{"formula": "cubic AsBe", "sg": "F-43m, No. 216", "xc": "r2SCAN+rVV10", "width of the clear window above the lowest plasmon [eV]": 1.51, "width of the hyperbolic range of photon energy [eV]": 0.00, "chroma C*": 7, "lightness L*": 95, "redness a*": -1, "yellowness b*": 7}
{"formula": "tetragonal BaSb2Te5", "sg": "P4/mmm, No. 123", "xc": "DFT-r2SCAN", "width of the clear window above the lowest plasmon [eV]": 0.53, "width of the hyperbolic range of photon energy [eV]": 0.00, "chroma C*": 2, "lightness L*": 96, "redness a*": -1, "yellowness b*": 2}
{"formula": "cubic GeLi2Mg", "sg": "Fm-3m, No. 225", "xc": "DFT-r2SCAN", "width of the clear window above the lowest plasmon [eV]": 0.71, "width of the hyperbolic range of photon energy [eV]": 0.00, "chroma C*": 14, "lightness L*": 77, "redness a*": 0.00, "yellowness b*": -14}
{"formula": "AlB2-type B2Sc", "sg": "P6/mmm, No. 191", "xc": "DFT-r2SCAN", "width of the clear window above the lowest plasmon [eV]": 0.00, "width of the hyperbolic range of photon energy [eV]": 0.00, "lightness L*": 69, "least plasma energy over polarisations [eV]": 5.32, "plasmonic quality −ε1/ε2 at 633 nm": 0.00}
{"formula": "tetragonal Bi2KO6Sr", "sg": "I-42m, No. 121", "xc": "DFT-r2SCAN", "width of the clear window above the lowest plasmon [eV]": 0.38, "width of the hyperbolic range of photon energy [eV]": 0.05, "chroma C*": 7, "lightness L*": 44, "redness a*": -5, "yellowness b*": -4}
{"formula": "cubic AgO3W", "sg": "Pm-3m, No. 221", "xc": "DFT-r2SCAN", "width of the clear window above the lowest plasmon [eV]": 0.66, "width of the hyperbolic range of photon energy [eV]": 0.00, "chroma C*": 70, "lightness L*": 64, "redness a*": 38, "yellowness b*": 58}
{"formula": "trigonal K7PSr2", "sg": "P-3m1, No. 164", "xc": "DFT-r2SCAN", "width of the clear window above the lowest plasmon [eV]": 0.06, "width of the hyperbolic range of photon energy [eV]": 0.00, "chroma C*": 43, "lightness L*": 74, "redness a*": 18, "yellowness b*": 39}
{"formula": "cubic MgPPd", "sg": "F-43m, No. 216", "xc": "DFT-r2SCAN", "width of the clear window above the lowest plasmon [eV]": 0.10, "width of the hyperbolic range of photon energy [eV]": 0.00, "chroma C*": 58, "lightness L*": 57, "redness a*": 54, "yellowness b*": 19}
{"formula": "triclinic AgBrI", "sg": "P-1, No. 2", "xc": "DFT-r2SCAN", "width of the clear window above the lowest plasmon [eV]": 1.51, "width of the hyperbolic range of photon energy [eV]": 1.74, "chroma C*": 22, "lightness L*": 70, "redness a*": -2, "yellowness b*": 21}
{"formula": "rhombohedral InS2Zr", "sg": "R3m, No. 160", "xc": "DFT-r2SCAN", "width of the clear window above the lowest plasmon [eV]": 0.00, "width of the hyperbolic range of photon energy [eV]": 0.37, "chroma C*": 22, "lightness L*": 58, "redness a*": -9, "yellowness b*": -20}
{"formula": "SrPbI", "sg": "P4/nmm", "xc": "r2SCAN+rVV10", "width of the clear window above the lowest plasmon [eV]": 0.00, "width of the hyperbolic range of photon energy [eV]": 2.14, "chroma C*": 46, "lightness L*": 81, "redness a*": -4, "yellowness b*": 46}
{"formula": "tetragonal ordered Na2.5Li0.5Sn", "sg": "I-42d, No. 122", "xc": "DFT-r2SCAN", "width of the clear window above the lowest plasmon [eV]": 0.00, "width of the hyperbolic range of photon energy [eV]": 0.00, "chroma C*": 20, "lightness L*": 67, "redness a*": -3, "yellowness b*": -19}
{"formula": "trigonal CuMg5Sn3", "sg": "P3m1, No. 156", "xc": "DFT-r2SCAN", "width of the clear window above the lowest plasmon [eV]": 0.00, "width of the hyperbolic range of photon energy [eV]": 0.00, "chroma C*": 17, "lightness L*": 75, "redness a*": 1, "yellowness b*": -17}
{"formula": "Tl2Te2Br", "sg": "Amm2", "xc": "r2SCAN+rVV10", "width of the clear window above the lowest plasmon [eV]": 0.00, "width of the hyperbolic range of photon energy [eV]": 2.07, "chroma C*": 42, "lightness L*": 75, "redness a*": 8, "yellowness b*": 41}
{"formula": "orthorhombic B7F6Y6", "sg": "Amm2, No. 38", "xc": "r2SCAN+rVV10", "width of the clear window above the lowest plasmon [eV]": 0.00, "width of the hyperbolic range of photon energy [eV]": 1.48, "chroma C*": 12, "lightness L*": 63, "redness a*": -11, "yellowness b*": -6}
{"formula": "rhombohedral S2SrY", "sg": "R-3m, No. 166", "xc": "DFT-r2SCAN", "width of the clear window above the lowest plasmon [eV]": 1.54, "width of the hyperbolic range of photon energy [eV]": 0.75, "chroma C*": 61, "lightness L*": 63, "redness a*": 22, "yellowness b*": 57}
{"formula": "orthorhombic Hg3I", "sg": "Cmmm, No. 65", "xc": "r2SCAN+rVV10", "width of the clear window above the lowest plasmon [eV]": 0.00, "width of the hyperbolic range of photon energy [eV]": 0.39, "chroma C*": 5, "lightness L*": 76, "redness a*": -4, "yellowness b*": 3}
{"formula": "2H-TaS2", "sg": "P63/mmc", "xc": "DFT-r2SCAN", "width of the clear window above the lowest plasmon [eV]": 0.59, "width of the hyperbolic range of photon energy [eV]": 0.52, "chroma C*": 8, "lightness L*": 55, "redness a*": 2, "yellowness b*": -8}
{"formula": "orthorhombic FO2Re", "sg": "Cmmm, No. 65", "xc": "r2SCAN+rVV10", "width of the clear window above the lowest plasmon [eV]": 0.79, "width of the hyperbolic range of photon energy [eV]": 2.05, "chroma C*": 35, "lightness L*": 59, "redness a*": 8, "yellowness b*": 34}
{"formula": "NaLiBi2", "sg": "Fm-3m", "xc": "r2SCAN+rVV10", "width of the clear window above the lowest plasmon [eV]": 0.79, "width of the hyperbolic range of photon energy [eV]": 0.00, "chroma C*": 1, "lightness L*": 99, "redness a*": 0.00, "yellowness b*": 1}
{"formula": "trigonal CdF6Hg2Sb", "sg": "P-31m, No. 162", "xc": "r2SCAN+rVV10", "width of the clear window above the lowest plasmon [eV]": 1.79, "width of the hyperbolic range of photon energy [eV]": 3.90, "chroma C*": 1, "lightness L*": 80, "redness a*": 0.00, "yellowness b*": 1}
{"formula": "CuAu-type BiNa", "xc": "DFT-r2SCAN", "width of the clear window above the lowest plasmon [eV]": 0.27, "width of the hyperbolic range of photon energy [eV]": 2.10, "chroma C*": 1, "lightness L*": 88, "redness a*": 0.00, "yellowness b*": -1}
{"formula": "tetragonal CuKTe2", "sg": "I4/mmm, No. 139", "xc": "r2SCAN+rVV10", "width of the clear window above the lowest plasmon [eV]": 0.45, "width of the hyperbolic range of photon energy [eV]": 2.37, "chroma C*": 25, "lightness L*": 75, "redness a*": -5, "yellowness b*": 25}